{"formula": "SrSm2BeO5", "sg": "P2221", "xc": "HSE06", "remark": "4f levels left out", "calculated least direct gap [eV]": 5.41}
{"formula": "HgCdO2", "sg": "R-3m", "xc": "GGA-PBEsol", "calculated least direct gap [eV]": 0.44}
{"formula": "NiMnF6", "sg": "R-3", "xc": "HSE06", "calculated least direct gap [eV]": 4.51, "density [g/cm³]": 3.87}
{"formula": "Cs2NbVBr6", "sg": "Pmma", "xc": "r²SCAN+U+rVV10", "calculated least direct gap [eV]": 1.76}